DFT results

ωB97X-D3(BJ) gives gaseous MoFCl2⁺ (triplet, cation of: dichlorofluoromolybdenum) a harm. freq. (mode 1/6, ascending) of 65 1/cm, a harm. freq. (mode 2/6, ascending) of 78 1/cm, a harm. freq. (mode 3/6, ascending) of 135 1/cm, a harm. freq. (mode 4/6, ascending) of 481 1/cm, a harm. freq. (mode 5/6, ascending) of 494 1/cm and a harm. freq. (mode 6/6, ascending) of 807 1/cm.

r²SCAN+rVV10 gives OH-terminated a-SiO2 (rearranged) after substitution of F for 0.7 OH per nm² (surface unit cell of 1.45 nm²) (remark: one patch of a glass that a learned potential made) a ΔE_vac vs. the unmodified surface (referenced to the potential deep in the slab) of 0.16 eV.